BaTiO3 (11-20) [R3m] with a ZrO2 (110) [Fm-3m] overlayer was studied in r2SCAN+rVV10 with HSE06 band edges, where its valence band offset ΔE_v (positive if lower in BaTiO3) equals -0.02 eV and its conduction band offset ΔE_c (positive if lower in BaTiO3) equals 1.31 eV.
Pnma PbCl2(100) on Fddd BaAu2P4(001) was studied in r2SCAN+rVV10, where its shortest distance across the interface equals 2.85 Å.
C49-TiSi2(021)/Si(110) interface with interstitial H (0.6 × 10¹⁴ atoms per square centimeter) was studied in r2SCAN meta-GGA (remark: the contact is strongly strained; an idealized interface; this method failed its lab check), where its segregation energy from bulk Si equals -1.70 eV and its E_seg (bulk C49-TiSi2 → interface) equals -1.03 eV.
Within HSE06 hybrid DFT, substitutional Te on the N site at the Al0.25Ga0.75N/GaN(0001) interface (2.85 × 10¹⁴ atoms per square centimeter) is found to have a segregation energy E_seg from the GaN interior of -0.02 eV, a segregation energy E_seg from the Al0.25Ga0.75N interior of -0.23 eV, an E(dopant in Al0.25Ga0.75N) − E(dopant in GaN) of 0.21 eV and a change in the band discontinuities ΔE_v and ΔE_c (Al0.25Ga0.75N minus GaN) of 0.11 eV.
ZnTe (100) [F-43m] covered by AlTi4N3 (0001) [P63/mmc] was studied in r2SCAN+rVV10 with HSE06 band edges (remark: this method failed a lab check: a barrier's change between two metals on one substrate), where its electron Schottky barrier equals 0.68 eV and its hole Schottky barrier equals 1.35 eV.
β-Ga2O3 (001) contacted by Cr3Ga was studied in r2SCAN meta-GGA, where its interfacial energy equals 2.06 J/m^2.
YSb on Cd2SeTe(001) was studied in r2SCAN meta-GGA, where its interfacial energy equals -0.41 J/m^2.
Within r2SCAN with HSE06 band edges, CuGa2 on Ge(001) (remark: this method failed its lab check) is found to have an electron Schottky barrier of 0.68 eV and a hole Schottky barrier of -0.03 eV.
F-43m ZnTe(100) on F-43m InAs(100), fit 3 was studied in HSE06 hybrid DFT (remark: this method missed its lab check), where its conduction band offset ΔE_c (positive if lower in InAs) equals 1.94 eV.
the Sr (111)–LaOBr (001) interface was studied in r2SCAN+rVV10, where its interfacial distance equals 2.93 Å.
Within r2SCAN+rVV10, LiPd (10-11) [P-6m2] on La2Hf2O7 (110) [Fd-3m] (remark: this method failed a lab check: work of separation) is found to have an interface separation energy of 0.91 J/m^2.
TaB2 (10-11) [P6/mmm] on NiO (100) [Fm-3m] was studied in r2SCAN+rVV10 (remark: this method failed a lab check: work of separation), where its interface separation energy equals 1.74 J/m^2.